* cubic Cu2O (space group Pn-3m, cubic), (001) plane strained biaxially by -1.5%: DFT-PBEsol electron effective mass m* 0.94 m_e [experimental value: unstrained Cu2O (cuprite, Pn-3m): electron mass 0.99 m_e (polaron mass, before polaron correction)]
* Cd3HgS4 (space group P-4m2): DFT-PBE electron effective mass m* 0.07 m_e
* tetragonal Rb2HgO2 (space group I4/mmm, tetragonal), at the lattice parameters of Cs2HgO2: DFT-PBE electron effective mass m* 0.67 m_e
* rhombohedral MgCN2 (space group R-3m, rhombohedral), (0001) plane strained biaxially by -1.2%: DFT (r2SCAN) electron effective mass m* 0.94 m_e